Relaxed structures from a DFT study of the aqueous cleavage of the Zr-O bond of ZrF3-OZr(OH)3 (a cluster model of ZrO2) by water; 3 further explicit waters, hydrolysis

They can include metastable forms and fragments. Learned potentials proposed many of the starting structures.

The reactants' complex (3 F, 11 H, 8 O and 2 Zr atoms, singlet), relaxed in B3LYP-D4 in a continuum of water:
24
pbc="F F F"
O 1.381 2.232 -1.612
Zr -0.07 1.412 -0.536
O -1.461 2.841 -0.647
O -0.9 0.125 -1.886
O 1.119 -0.26 0.217
Zr 0.786 -2.376 0.559
F 0.371 -4.331 0.616
F 1.764 -2.326 2.285
F 2.414 -2.744 -0.57
O -1.274 0.709 1.259
O -0.284 -2.336 -1.454
O 0.98 2.543 1.228
O -1.07 -1.849 1.293
H 2.181 2.75 -1.451
H -2.287 3.008 -0.174
H -1.749 0.29 -2.322
H 0.195 -2.696 -2.217
H -2.192 1.013 1.315
H 0.524 2.55 2.085
H 2.059 -0.022 0.25
H 1.262 3.458 1.066
H -0.569 -1.391 -1.704
H -1.902 -2.289 1.064
H -1.279 -0.309 1.336
